When the silver manganese hafnium fluoride AgMnHf2F11 [C2/m, monoclinic] is calculated with PBE+U, the net spin moment is 0.33 μ_B/atom. We ran HSE06 on ideal beta-cristobalite GeO2 [Fd-3m, cubic] and found that its calculated band-gap energy is 5.18 eV. When GeO2 (rutile, P42/mnm) is measured, the band gap is 4.6 eV. We ran MACE-MPA-0 (machine-learned potential) on the lanthanum titanium iron oxide La2TiFeO6 [R-3, rhombohedral] (remark: without LO-TO splitting) and found that its top zone-centre optical mode is 623 cm⁻¹. When a sheet of Mg1 P2 S6 Ti1 is calculated with PBEsol (remark: not the ground state), the DOS(E_F) is 0.530 states/eV per atom, the spin polarisation near the Fermi level is 65.19 % and the largest local magnetic moment (spin contribution) is 0.989 μ_B. We ran HSE06@PBE on the hafnium zirconium oxide HfZrO4 [Pmmn, orthorhombic] and found that its calculated band-gap energy is 6.23 eV. We ran mBJ on N8 Si3 Zr3 [C2, monoclinic] and found that its calculated band-gap energy is 2.27 eV. We ran PBEsol on a sheet of magnesium cadmium chloride MgCdCl4 and found that its calculated band-gap energy is 4.22 eV. We ran PBEsol on a sheet of Br1 Ga1 S1 (+1% biaxial strain in its plane) and found that its E_vac − E_CBM is 4.87 eV.